Simulation summary

- Zr2Ni/CdZnTe2 (001) Schottky contact: r2SCAN with HSE06 band edges (remark: this method failed its lab check) Φ_Bn 0.71 eV, Φ_Bp 0.77 eV
- cubic HfN (100) grown on cubic CdSe (110): r2SCAN+rVV10 (remark: this method failed a lab check: work of separation) ideal work of separation 1.23 J/m²
- Ru (0001) bonded to CaWO4 (112): r2SCAN+rVV10 (remark: this method failed a lab check: a work of adhesion's change between two substrates) ideal work of separation 0.96 J/m², work of adhesion W_ad (at most 2γ_metal) 0.96 J/m², wetting angle θ 135 °
- tetragonal ZnSiAs2 (110) grown on tetragonal AlInP2 (112) [zincblende (110)], coincidence cell 3: r2SCAN+rVV10 work of separation W_sep 1.84 J/m², minimum distance across the interface 2.29 Å, interfacial dipole step Δ_dip 0.17 eV
- PbTi0.75Hf0.25O3/LaSc0.75Al0.25O3 (substrate: LaSc0.75Al0.25O3(001)): a dielectric-dependent hybrid + spin-orbit coupling valence-band offset (PbTi0.75Hf0.25O3 minus LaSc0.75Al0.25O3) 0.929 eV, computed band gap of PbTi0.75Hf0.25O3 2.501 eV, computed band gap of LaSc0.75Al0.25O3 6.285 eV
- bilayer with SnS on top of ZrSeS: r2SCAN+rVV10 E_bind 17.23 meV Å⁻², interfacial distance 3.231 Å, interfacial dipole shift -0.365 eV
- N substituting for As at the Al(001)/GaAs(001) interface, As-terminated, at a coverage of 1.56 × 10¹⁴ atoms cm⁻²: HSE06 (remark: an idealized interface; the same calculation in r2SCAN failed its lab check on Si and Ge) energy for As-site substitution in the GaAs interior with respect to the main interfacial site 0.76 eV, E_rel (replacing As, GaAs atomic layer 3, ref. main interface site) 0.68 eV, impurity energy on the As sublattice in the first atomic plane of GaAs, referenced to the principal interfacial site 0.00 eV
- chalcopyrite CuBS2 (101) grown on rhombohedral Ga2O3 (01-12): r2SCAN+rVV10 ideal work of separation 0.94 J/m², minimum interfacial distance 1.35 Å, interface dipole (ID) 0.68 eV
- LaLu0.75Al0.25O3/KNb0.5Ta0.5O3 (substrate: BaTiO3(001)): a dielectric-dependent hybrid + spin-orbit coupling valence-band offset (LaLu0.75Al0.25O3 minus KNb0.5Ta0.5O3) 0.467 eV, computed band gap of LaLu0.75Al0.25O3 6.355 eV, computed band gap of KNb0.5Ta0.5O3 3.287 eV
- orthorhombic YSi (010) grown on triclinic HfZrO4 (110) [baddeleyite (110)]: r2SCAN+rVV10 (remark: this method failed a lab check: work of separation) ideal work of separation 1.37 J/m²
- crystalline ZrAlC2 on amorphous HfSiO4 with 2 O/nm² between them: r2SCAN (remark: a learned potential made the glass) work function of the metal surface exposed by separating the interface 4.032 eV, rigid work of separation 2.036 J/m²
- Si0.7Mg0.3O1.7–4H-SiC interface: r2SCAN with hybrid band edges (remark: a learned potential made the glass; this method failed a lab check: barrier for electrons) conduction-band offset (Si0.7Mg0.3O1.7 minus 4H-SiC) 2.316 eV
- cubic Sr3SnO (100) grown on CaCu5-type YCo5 (10-10): r2SCAN+rVV10 ideal work of separation 2.24 J/m², minimum interfacial distance 2.50 Å, CPD -1.49 eV
- Fm-3m CeO2(110) on Immm LiC(101): r2SCAN+rVV10 ideal work of separation 1.09 J/m², minimum interfacial distance 1.90 Å, interface dipole (ID) -0.70 eV
- tetragonal ZnGeAs2 (100)/cubic GaP (100) heterointerface, coincidence cell 2: r2SCAN+rVV10 (remark: not checked against measurements) valence-band offset (ZnGeAs2 minus GaP) 0.54 eV, conduction-band offset (ZnGeAs2 minus GaP) -0.64 eV
- La0.8Dy0.2O1.5–4H-SiC interface: r2SCAN with hybrid band edges (remark: a learned potential made the glass; this method failed a lab check: barrier for electrons; 4f levels left out) conduction-band offset (La0.8Dy0.2O1.5 minus 4H-SiC) 0.093 eV
- In_Si at the TiSi(001)/Si(111) interface, at a coverage of 0.49 × 10¹⁴ atoms cm⁻²: r2SCAN (remark: a nearly equal site gives another shift; an idealized interface; this method failed its lab check) electron barrier change due to interface doping, Φ_Bn(doped) − Φ_Bn(clean) 0.09 eV
- Ca5Si3/Si (111) Schottky contact, with interfacial Al: r2SCAN with HSE06 band edges (remark: this method failed its lab check) Φ_Bn 0.64 eV, Φ_Bp 0.48 eV
- amorphous Si0.5Sr0.5O1.09N0.27 on GaN: r2SCAN with hybrid band edges (remark: a learned potential made the glass; this method failed a lab check: barrier for electrons) conduction-band offset (Si0.5Sr0.5O1.09N0.27 minus GaN) 2.059 eV
- YZn on 4H-SiC(000-1): r2SCAN interfacial energy per unit area (γ_int) 1.21 J/m²
- Hf5Ge3/4H-SiC (000-1) Schottky contact: r2SCAN with HSE06 band edges (remark: this method failed its lab check) Φ_Bn 1.27 eV, Φ_Bp 1.87 eV
- Ta2Co/O-terminated diamond (100) Schottky contact: r2SCAN interfacial energy per unit area (γ_int) -3.55 J/m²
- NiGe(010)/Ge(001) interface with Pt substituted for Ni, at a coverage of 1.55 × 10¹⁴ atoms cm⁻²: HSE06 (remark: an idealized interface; the same calculation in r2SCAN failed its lab check) ΔE_seg (NiGe bulk → interface) -0.36 eV
- cubic GeTe (110) grown on trigonal SiO2 (01-11): r2SCAN+rVV10 ideal work of separation 0.15 J/m², minimum interfacial distance 1.85 Å, interface dipole (ID) -0.33 eV